Computed values

- Nb2InC in R-3m, No. 166: LDA DOS within ~0.2 eV of EF 0.451 states/eV per atom, Fermi-surface average of vF 4.622 10⁵ m/s
- InCu4Sn in F-43m: TPSS DOS within ~0.2 eV of EF 0.236 states/eV per atom
- ZnMoPt6 in P4/mmm: PBEsol DOS within ~0.2 eV of EF 0.662 states/eV per atom, Voigt–Reuss–Hill shear modulus 106.0 GPa, VRH Young's modulus 280.9 GPa, C11 379.2 GPa, C12 211.8 GPa, C13 215.0 GPa
- BaLuPd2P2 in P-3m1, No. 164: HSE06 DOS within ~0.2 eV of EF 0.179 states/eV per atom
- Ta2AuZn in Cmm2, No. 35: rev-vdW-DF2 DOS within ~0.2 eV of EF 0.595 states/eV per atom, Fermi-surface average of vF 4.772 10⁵ m/s
- InGa2Si in Pmmm, No. 47, cell parameters taken from InGa2Al: HSE12 (remark: doubtful: the k-mesh, or the interpolation on it, may be too coarse) DOS within ~0.2 eV of EF 0.392 states/eV per atom, Fermi-surface average of vF 9.836 10⁵ m/s
- Cu2PtNi in Pmmm, No. 47, cell parameters taken from Ru2PtNi: LDA (remark: doubtful: the average over energy may be far from the value at the Fermi level itself, and can even change the other way) DOS within ~0.2 eV of EF 1.369 states/eV per atom
- MnPt3 in Pm-3m, No. 221, cell parameters taken from MnFe3: r2SCAN DOS within ~0.2 eV of EF 0.564 states/eV per atom, Fermi-surface average of vF 5.346 10⁵ m/s, spin polarization near EF 28.08 %, largest on-site spin moment 3.842 μB; vs expt.: unstrained MnPt3 (Pm-3m): ordered moment 3.6 μB (for Mn)
- RuCuZn2 in P4/mmm, No. 123: vdW-DF3-opt1 DOS within ~0.2 eV of EF 0.393 states/eV per atom, Fermi-surface average of vF 4.677 10⁵ m/s
- γ-TiAl in P4/mmm: rMS-RPBEl DOS within ~0.2 eV of EF 0.834 states/eV per atom, Fermi-surface average of vF 3.909 10⁵ m/s
- 1T-TaS2, -1.2% isotropic strain within the (0001) plane: LDA DOS within ~0.2 eV of EF 0.416 states/eV per atom, Fermi-surface average of vF 6.203 10⁵ m/s, strain energy 3.430 meV per atom, average in-plane normal stress (+ tensile, − compressive) -2.895 GPa
- FeSi2 in P4/mmm, -2% uniaxial strain along [001]: rVV10 DOS within ~0.2 eV of EF 0.428 states/eV per atom, Fermi-surface average of vF 2.099 10⁵ m/s, strain energy 6.258 meV per atom, uniaxial stress (tension positive) -8.077 GPa
- YFe2Ga2C in P4/mmm, No. 123: r2SCAN DOS within ~0.2 eV of EF 0.496 states/eV per atom
- Pb2Si3Ge5 in R3m: LDA DOS within ~0.2 eV of EF 0.141 states/eV per atom
- Cu3PSe4 in P-43m, No. 215: PBEsol DOS within ~0.2 eV of EF 0.329 states/eV per atom, Voigt–Reuss–Hill shear modulus 23.93 GPa, VRH Young's modulus 64.89 GPa, C11 94.34 GPa, C12 65.25 GPa, C44 33.41 GPa
- Ti2VC3 in Immm, No. 71: r2SCAN DOS within ~0.2 eV of EF 0.321 states/eV per atom, intraband plasma frequency ωp (isotropic average) 4.722 eV, direction-averaged resistivity scaling figure of merit (ρ0λ) 11.55 10⁻¹⁶ Ω m²
- Cu2PtIn in I4/mmm, No. 139: r2SCAN DOS within ~0.2 eV of EF 0.327 states/eV per atom, Fermi-surface average of vF 10.56 10⁵ m/s, intraband plasma frequency ωp (isotropic average) 8.100 eV, bare in-plane plasma frequency ωp,ab 8.066 eV, direction-averaged resistivity scaling figure of merit (ρ0λ) 7.981 10⁻¹⁶ Ω m², in-plane ρ0 × λ (⊥ c) 8.304 10⁻¹⁶ Ω m²
- SrTaIr in P4/nmm: PBEsol DOS within ~0.2 eV of EF 0.725 states/eV per atom, Voigt–Reuss–Hill shear modulus 32.83 GPa, VRH Young's modulus 84.16 GPa, C11 166.7 GPa, C12 70.35 GPa, C13 42.78 GPa
- C15 LaIr2: HSE06 DOS within ~0.2 eV of EF 0.292 states/eV per atom
- ordered Sn0.5Ge0.5 in R-3m, No. 166, -2% isotropic strain within the (0001) plane: PBEsol DOS within ~0.2 eV of EF 0.189 states/eV per atom, Fermi-surface average of vF 5.914 10⁵ m/s, strain energy 7.483 meV per atom, average in-plane normal stress (+ tensile, − compressive) -2.005 GPa
- Pt3In2Cu in P-3m1, No. 164: r²SCAN+SOC DOS within ~0.2 eV of EF 0.383 states/eV per atom
- PtCuAl6 in P4/mmm, No. 123: MS2 DOS within ~0.2 eV of EF 0.384 states/eV per atom
- Cr3W5 in Im-3m: rMS-RPBEl DOS within ~0.2 eV of EF 0.488 states/eV per atom
- AlHfZn in I4mm, No. 107, cell parameters taken from MgHfZn: HSE06 DOS within ~0.2 eV of EF 0.517 states/eV per atom, Fermi-surface average of vF 5.446 10⁵ m/s